Simulation summary

Q: What does LDA+U give for MnTiHfBa3O9 in P3m1 (remark: doubtful: it includes the strain energy of another functional's geometry)?
A: The energy relative to the composition-weighted average of Ba3Hf2MnO9 and Ba3Ti2MnO9 in their P-3m1 forms is -0.297 meV per atom.